- monoclinic Co2Ni3Cu2 [Cm, no. 8]: EAM (force field) B_0 157 GPa
- half-Heusler TiPdSn [F-43m]: GGA-PBEsol B_0 134 GPa